Simulation summary

ordered Ba₀.₂₅Ca₀.₇₅S (P4/mmm) (at the lattice parameters of BaSr₃S₄) was studied in RS-DDH, where its calculated band gap Eg equals 3.76 eV.
Within r2SCAN+D4, C10H6F6N2O2 (P-1) (at 4 GPa) is found to have an electron effective mass of 1.75 m0.
Within MACE-MPA-0 (machine-learned potential), Au4MnSe4 (I-42m) is found to have a cell volume per atom of 24.6 Å³ per atom.
lanthanum yttrium oxide (LaYO₃) (Imma) (-2% (100) biaxial strain) was studied in DFT-PBEsol, where its electron effective mass equals 0.90 m0.